Calculated properties

Pb2Hg4Se3S3 (#1), +2% (001) biaxial strain; r2SCAN; a: 6.964 Å; unit cell dimension b: 7.142 Å; c-axis lattice parameter: 7.984 Å; crystal density: 7.137 g/cc; mean distance to the closest neighbouring atom: 2.615 Å; shortest S–neighbor distance in the first coordination shell: 2.542 Å